{"compound": "In2SeS", "space_group": "R3m, No. 160", "system": "neutral point defect Se(S), 28-atom cell, from the pure elements", "method": "optB88-vdW", "remark": "doubtful: it includes the strain energy of another functional's geometry", "energy of formation [eV]": 0.42}